First-principles data

crystal, symmetry, case, functional, remark, ΔE_sub [eV]
MgScNi, "P31m, no. 157", "Cu at the Ni position (Cu_{Ni}) (9-fold site), 1 of 9 replaced", SevenNet-0 (machine-learned potential), doubtful: it relaxed to a cell whose proportions differ from the given one's by over 8%, 0.14
Sr₂Au₄Ga₃Al, "C222, no. 21", "In at the Au position (In_{Au}) (site 3 of 3), 1 of 12 replaced", PBEsol, -, 0.96